{"formula": "ferroelectric Pca2_1 Hf0.5Zr0.5O2(001) film sandwiched between Ti-terminated TiN(111) electrodes under short-circuit conditions", "case": "8 cation planes thick, ordered alloy, rock-salt TiN strained to fit the film, abrupt single-domain model, polarization counted from cubic fluorite, with 1/6 O removed for each outermost cation at its top interface, polarized away from the top interface", "xc": "LDA on r2SCAN+rVV10 geometries", "remark": "the same calculation in HSE06 missed its lab check; the film became distorted at an interface", "electron barrier height for polarization directed away from the interface [eV]": 0.64, "conduction-band offset from the electrode Fermi level (P toward the interface) [eV]": 0.42, "hole Schottky barrier height with polarization pointing away from the interface [eV]": 3.31, "p-type Schottky barrier with polarisation pointing towards the interface [eV]": 3.53}
{"formula": "nickel monoaluminide", "sg": "Pm-3m", "case": "neutral vacant nickel site, removed Ni referred to the pure element", "xc": "r²SCAN", "remark": "not checked against measurements", "energy of formation [eV]": 1.1}
{"formula": "aqueous cleavage of the Si-C bond of Si(OH)3-C≡CH (a cluster model of a low-k film, as made or after a plasma) by acid hydrolysis with H3O⁺", "case": "3 further explicit waters, etchant at 1 mol/L, associative path", "xc": "DLPNO-CCSD(T)/CBS//B3LYP-D4 plus ωB97M-V/SMD solvation", "remark": "this method missed its lab check; the change with temperature is unreliable; probably too high, as the hydronium must stay beside the bond", "lg(k/s⁻¹) per bond from Eyring theory at 80 °C and c(etchant) = 1 mol/L": -12.8, "lg(k/s⁻¹) per bond from Eyring theory at 160 °C and c(etchant) = 1 mol/L": -10.0}
{"formula": "tungsten disilicide", "sg": "I4/mmm", "case": "tantalum diffusion by exchange with a vacancy, on W's site, paired with a vacancy of W, rich limits set by the pure elements or spontaneous vacancies, ignoring other compounds", "xc": "RPBE on r2SCAN geometries", "remark": "the same calculation in r2SCAN missed its lab check; may not be converged with the cell's size; a structure wasn't relaxed in its final electronic state; an upper bound; diffusion in real samples may be far faster", "diffusion activation energy at the equilibrium vacancy concentration under W-rich conditions [eV]": 9.43, "diffusion activation energy at the equilibrium vacancy concentration under Si-rich conditions [eV]": 8.52}
{"formula": "hydroxylated α-cristobalite SiO2(101) (single silanols, 4.9 OH/nm²)", "case": "C atom (in a molecule with no bond to the surface; bonded to 2 H, O and C) of intact adsorbed BuOH, coverage 0.61 per nm²", "xc": "HSE06 ΔSCF on r2SCAN+rVV10 geometries", "remark": "not checked against measurements", "core-level C 1s binding-energy shift (relative to C bonded to 2 H, O and C in gaseous BuOH) [eV]": 0.19}
{"formula": "nickel disilicide", "sg": "Fm-3m", "case": "titanium substituting for silicon", "xc": "RPBE", "remark": "not checked against measurements; the real crystal may never be dilute in its defects", "defect formation energy relative to the lowest-energy Ti site at the Ni-rich limit where a native defect becomes spontaneous [eV]": 0.00, "defect formation energy relative to the lowest-energy Ti site at the Si-rich limit where a native defect becomes spontaneous [eV]": 0.56, "relative formation energy of Ti (most stable site = 0) at chemical potentials midway between the two limits [eV]": 0.24}
{"formula": "Xe–Bi pair (neutral atoms, isolated)", "case": "lowest electronic state found, the interaction energy over the bare nuclei's repulsion", "xc": "scalar-relativistic r2SCAN", "remark": "not checked against measurements", "screening function at an interatomic distance of 0.9 Å": 0.00877, "screening function at an interatomic distance of 1 Å": 0.00627, "screening function at an interatomic distance of 1.1 Å": 0.00452}
{"formula": "gas-phase reaction Al(CH3O)Cl2 → Al(CH3O)Cl + Cl", "xc": "CCSD(T)//PBE0-D3(BJ)", "remark": "not checked against measurements", "enthalpy of reaction at 298 K [kJ mol⁻¹]": 485.9}